Computed values

LiV2Cr2Co2B12 (Immm) by DFT (r2SCAN) -> volume 7.7 Å3/atom